Simulation summary

ZnTe in Pmmn, (100) surface, 8.6 Å film | BEEF-vdW (remark: doubtful: it includes the strain energy of another functional's geometry) | surface formation energy 0.23 J m-2 [observed: ZnTe (F-43m): surface energy = 0.56 J/m² ((110) face, fracture energy, fracture experiments)]
6H-zinc monosulfide | DD-RSH-CAM | calculated largest energy gap near the Fermi level 4.084 eV | calculated gap between the highest occupied and lowest unoccupied levels 4.084 eV [observed: band gap = 3.84 eV (6H)]
monoclinic LiCrGe₂O₆ in No. 15 | BEEF-vdW (remark: doubtful: it includes the strain energy of another functional's geometry) | E_form -1.84 eV/atom
trigonal Mn₆CN₂ (112̄0) surface in No. 162, 4.7 Å thick layer | HSE06 | total magnetic moment per atom 2.35 μ_B/atom
TaNb₂Co₉, (0001) surface slab, ~12 Å thick, indexed on the ordered crystal's axes | r²SCAN | work function 4.81 eV
ScCo4Al in F-43m, Cu substituting for Co, 1 in 16 | r²SCAN | DOS near EF (about ±0.4 eV) 0.808 states/eV per atom | DOS spin polarization near EF -40.03 % | max. atomic spin moment ms 1.741 Bohr magnetons
tetragonal MgHfPt₂Bi₂ (1 1 0) surface in No. 122, 9.1 Å thick layer | PBEsol | surface formation energy 1.14 J m-2
monoclinic GaAl₂Sb₃ (0 1 0) surface in No. 9, 19.5 Å thick layer | r2SCAN+D4 (remark: doubtful: it includes the strain energy of another functional's geometry) | surface formation energy 0.70 J m-2